Compound; Space group; Method; Remark; Density of states within about 0.4 eV of the Fermi level [states/eV per atom]
NbSSe; Pm; PBE+D3(BJ); doubtful: it relaxed to a cell whose proportions differ from the given one's by over 8%; 0.662